| Formula | Space group | Case | Theory | Result |
|---|---|---|---|---|
| SrK<sub>2</sub>Br<sub>4</sub> | I-42d | Vac<sub>Br</sub> | the study of a defect in DD-RSH-CAM (on r2SCAN's structures) | donor ionization energy of the anion vacancy relative to the conduction band edge from DD-RSH-CAM 1.22 eV; defect acceptor ionization energy E<sub>A</sub> − E<sub>V</sub> from DD-RSH-CAM 6.59 eV; min(E<sub>T</sub> − E<sub>V</sub>, E<sub>C</sub> − E<sub>T</sub>) for the deepest defect level in DD-RSH-CAM 1.22 eV |
| SrRb<sub>2</sub>Br<sub>4</sub> | C2 | Vac<sub>Br</sub> | the study of a defect in DD-RSH-CAM (on r2SCAN's structures) | donor ionization energy of the anion vacancy relative to the conduction band edge from DD-RSH-CAM 1.19 eV; defect acceptor ionization energy E<sub>A</sub> − E<sub>V</sub> from DD-RSH-CAM 6.57 eV; min(E<sub>T</sub> − E<sub>V</sub>, E<sub>C</sub> − E<sub>T</sub>) for the deepest defect level in DD-RSH-CAM 1.19 eV |
| Sc<sub>2</sub>O<sub>2</sub>S | P6<sub>3</sub>/mmc | Vac<sub>O</sub> | the study of a defect in DD-RSH-CAM (on r2SCAN's structures) | donor ionization energy of the anion vacancy relative to the conduction band edge from DD-RSH-CAM 1.27 eV; min(E<sub>T</sub> − E<sub>V</sub>, E<sub>C</sub> − E<sub>T</sub>) for the deepest defect level in DD-RSH-CAM 1.86 eV |
| SrP<sub>2</sub>N<sub>4</sub> | P2<sub>1</sub> | Vac<sub>N</sub> | the study of a defect in DD-RSH-CAM (on r2SCAN's structures) | donor ionization energy of the anion vacancy relative to the conduction band edge from DD-RSH-CAM 3.38 eV; defect acceptor ionization energy E<sub>A</sub> − E<sub>V</sub> from DD-RSH-CAM 3.24 eV; min(E<sub>T</sub> − E<sub>V</sub>, E<sub>C</sub> − E<sub>T</sub>) for the deepest defect level in DD-RSH-CAM 3.24 eV |